Simulation summary

MnRu2Si (Fm-3m, cubic), on the lattice of MnCo2Si
functional: PBEsol
average nearest-neighbor distance: 2.407 Å
average of the 8 shortest interatomic distances from the Ru site: 2.407 Å